Within HSE06, the point defect Cu<sub>Si</sub> in 3C-SiC (3C polytype, charge 0, spin 3/2, about Td symmetry, nucleus: Si with 4 C at 1.86 to 1.89 Å, 3.09 Å from the atom with the most spin, mean of 12 alike) is found to have a Voronoi atomic spin population ρ of 0.011 electrons, a N<sub>s</sub>↑ − N<sub>s</sub>↓ in the atom's PAW sphere of -0.002 electrons, a PAW-sphere p spin population of the atom of -0.002 electrons and a d-projected spin magnetization within the atom's PAW sphere of 0.009 electrons.